First-principles data

| crystal | symmetry | system | functional | remark | surface energy [J/m²] |
|---|---|---|---|---|---|
| Hf$_4$SiP(101) | P4/mcc | film thickness 4.0 Å | r²SCAN+SOC | doubtful: it includes the strain energy of another functional's geometry | 2.13 |